compound; space group; case; method; result
K2S3; Cmc21; +0.8% uniaxial strain along [100]; evGW0@r2SCAN; calculated bandgap energy 3.42 eV
Mn5Co; P-62m, no. 189; -; MEAM (force field); volume 12.1 A^3/atom
MoTiSe4; C2/m, no. 12; -; DFT (LDA); density of states within about 0.2 eV of the Fermi energy 0.641 states/eV per atom
SrCaFeH6; F-43m, no. 216; -; DFT-PBEsol; "GH 38.34 GPa; aggregate Young's modulus Y (VRH) 94.42 GPa; C11 124.4 GPa; C12 25.66 GPa; C44 32.34 GPa"
MnCuCoAl; F-43m, no. 216; -; DFT-HSE06; incompressibility 116 GPa
VC; P-6m2; -; DFT (LDA); "density of states within about 0.2 eV of the Fermi energy 1.123 states/eV per atom; mean magnitude of the group velocity on the Fermi surface 2.499 10⁵ m/s; largest on-site spin moment 0.000 Bohr magnetons"
Pd3TaTeSe7; Pm, no. 6; under uniaxial strain of +2.4% in the [001] direction; rVV10; "density of states within about 0.4 eV of the Fermi energy 0.433 states/eV per atom; total energy per atom referenced to zero strain 1.945 meV/atom; axial stress under uniaxial loading (tensile positive) 1.292 GPa"
lithium niobate-type zinc metagermanate; -; -; TASK; calculated bandgap energy 3.06 eV
CsIn2P; I41/amd; -; DFT-PBEsol; volume 45.2 A^3/atom
LaScAl2O6; P-3m1, no. 164; -; DFT-r2SCAN; "density 4.680 g/cm³; average nearest-neighbour interatomic distance 1.931 Å; a-axis length 3.449 Å; unit-cell edge length c 11.50 Å; mean bond length between the Sc site and its 6 nearest neighbours 2.184 Å"
Ti4PtGa; I422; +1.6% biaxial strain in the (110) plane; SevenNet-l3i5 (machine-learned potential); volume 17.0 A^3/atom
KBa2O6I; Fm-3m; -; BEEF-vdW; "Hill-averaged Poisson ratio 0.324; vL (polycrystal) 4.471 km s⁻¹; polycrystalline shear wave velocity 2.283 km s⁻¹; Debye temperature (elastic) 297.1 K"
Gd2CoAl4Pb2; I4/mmm, no. 139; -; DFT-PBEsol; magnetic moment 1.55 μB per atom
YScTe; P4/nmm; -; PET-MAD-S 1.6 (machine-learned potential); "GH 23.63 GPa; aggregate Young's modulus Y (VRH) 63.51 GPa; C11 82.11 GPa; C12 74.52 GPa; C13 43.96 GPa; C33 120.8 GPa"
Cd4Hg2SeSTe4; C222, no. 21; ε_biax = +1% in the (001) plane, all other strains zero; CAM-B3LYP; calculated bandgap energy 3.07 eV
Mg4Se2I3Br; Cm, no. 8; -; PBEsol+D3; volume 26.3 A^3/atom